Calculated properties

* HfO$_2$ (amorphous, bare surface), reaction [C6H6N]* + Ru(tmm)(CO)3 → [C6H6N]Ru(tmm)(CO)2* + CO (Ru(tmm)(CO)3 = tricarbonyl(trimethylenemethane)ruthenium) at a full inhibitor layer of aniline (bound by aniline → C6H6N* + H*; 1.7 per nm²), less one molecule per cell,, 1.19 nm² surface unit cell, gas-phase pressure of 10 Pa: transition-state theory on ωB97M-V//r2SCAN+rVV10 (remark: not checked against measurements; an unconfirmed saddle; one patch of a glass that a learned potential made; the reference layer relaxed to a lower form; with estimated vibrations) log10 of the net turnover frequency in s⁻¹ at 150 °C, neglecting competing reactions -6.8, log10 of the net turnover frequency in s⁻¹ at 250 °C, neglecting competing reactions -5.5, log10 of the net turnover frequency in s⁻¹ at 350 °C, neglecting competing reactions -4.7
* a-SiO$_2$ slab with 4.1 surface OH per nm², reaction [C2H3O2]* + Ru(cymene)(chd) → [C2H3O2]Ru(cymene)* + chd (Ru(cymene)(chd) = (1,3-cyclohexadiene)(p-cymene)ruthenium) at a full inhibitor layer of acetic acid (bound by AcOH + OH* → C2H3O2* + H2O; 3.4 per nm²), 1.45 nm² surface unit cell, gas-phase pressure of 10 Pa: transition-state theory on HSE06-D3(BJ)//r2SCAN+rVV10 (remark: not checked against measurements; from a constrained structure, not a true saddle; one patch of a glass that a learned potential made; the products lie above the transition state; the slab has a lower form; with estimated vibrations) base-10 logarithm of the reactive sticking coefficient, 250 °C -30.9
* bare TiN(100), reaction RuCpEt(CO)2 → C9H9O2Ru* + H* (by C-H scission, with the H going to the surface's N; RuCpEt(CO)2 = dicarbonyl(cyclopentadienyl)(ethyl)ruthenium), 1.16 nm² cell, gas at 10 Pa: transition-state theory on rev-vdW-DF2//r2SCAN+rVV10 (remark: this method missed its lab check on sticking probabilities; the product can fall back, so it assumes a further step that takes 1 s; with estimated vibrations) log10 of the net turnover frequency in s⁻¹ at 150 °C, neglecting competing reactions -15.0, log10 of the net turnover frequency in s⁻¹ at 250 °C, neglecting competing reactions -15.1, log10 of the net turnover frequency in s⁻¹ at 350 °C, neglecting competing reactions -15.3, log10 of the net turnover frequency in s⁻¹ at 450 °C, neglecting competing reactions -15.4
* clean W(110), reaction [C6H5N]H* + SiH3(NiPr2) → [C6H5N]SiH3* + HNiPr2 (SiH3(NiPr2) = (diisopropylamino)silane) at a full inhibitor layer of aniline (bound by aniline → C6H6N* + ½ H2; 2.7 per nm²), 1.48 nm² surface unit cell, gas-phase pressure of 10 Pa: transition-state theory on rev-vdW-DF2//r2SCAN+rVV10 (remark: not checked against measurements; an unconfirmed saddle; other bonds change too; the true top may be higher; with estimated vibrations) log10 of the net turnover frequency in s⁻¹ at 150 °C, neglecting competing reactions 4.3, log10 of the net turnover frequency in s⁻¹ at 250 °C, neglecting competing reactions 4.3, log10 of the net turnover frequency in s⁻¹ at 350 °C, neglecting competing reactions 4.3
* clean Cu(111), reaction AlEt3 → C6H14Al* + H* (by C-H scission; AlEt3 = triethylaluminium) at a full inhibitor layer of butanethiol (bound by BuSH → C4H9S* + ½ H2; 6.1 per nm²), 1.48 nm² surface unit cell, gas-phase pressure of 10 Pa: transition-state theory on r2SCAN+rVV10 (remark: not checked against measurements; a surface atom is drawn up, over an unknown barrier; from a constrained structure, not a true saddle; with estimated vibrations) base-10 logarithm of the Arrhenius A factor for reaction from the adsorbed precursor state in s⁻¹ at 250 °C 12.5, log10 k$_{fwd}$ (k$_{fwd}$ in s⁻¹, adsorbed reactant) at 250 °C -15.6
* clean Ru(0001), bis(ethylcyclopentadienyl)ruthenium adsorbed on a full inhibitor layer of benzenethiol (bound by PhSH → C6H5S* + ½ H2; 1.9 per nm²), less one molecule per cell,, 1.57 nm² of surface per supercell: r2SCAN+rVV10 (remark: the inhibitors move aside, over an unknown barrier) d$_{min}$(C_molecule–Ru_surface) 2.14 angstrom, closest-contact distance r$_{min}$ from adsorbate Ru to surface Ru 2.57 angstrom, vertical distance of the precursor's Ru above the undisturbed layer's highest heavy atom 0.0 angstrom, Bader charge of the adsorbate -0.47 e
* a-Al$_2$O$_3$ slab with 7.2 surface OH per nm², bis(acetylacetonato)dioxomolybdenum adsorbed on a full inhibitor layer of bis(dimethylamino)dimethylsilane (bound by SiMe2(NMe2)2 + H* → SiC4H12N* + C2H7N; 1.8 per nm²), less one molecule per cell,, 1.11 nm² of surface per supercell: r2SCAN+rVV10 (remark: not checked against measurements; crowded by its periodic images; one patch of a glass that a learned potential made; the slab has a lower form) molecular adsorption energy (negative if bound) -2.00 eV